Calculations on neutral antisite Cu on the Ge sublattice in Cu5Ge in C2/m, no. 12 (36-atom host supercell) with hybrid DFT (HSE06) yield a density of states within about 0.4 eV of the Fermi level of 0.240 states/eV per atom.

With vdW-DF-cx, we obtain for a neutral H interstitial in YIr3 in C2/m, no. 12 (36-atom host supercell) a density of states within about 0.4 eV of the Fermi level of 0.866 states/eV per atom.